Computed values

compound  symmetry  case  method  sum of Cl atomic spin populations [electrons]  sum of O atomic spin populations [electrons]  sum of Y atomic spin populations [electrons]
cubic yttrium(III) oxide  Ia-3, no. 206  point defect Cl_O, charge -1, spin 1, about C1 symmetry  PBEsol on HSE06 geometries  0.02  0.70  1.29